Calculated properties

Formula, Space group, Method, Incompressibility [GPa]
Tl3AgCr4O14, C2/c, r²SCAN+rVV10, 33
Rb3AuHg2Pb2 intermetallic, "C2/m, monoclinic", r²SCAN+rVV10, 17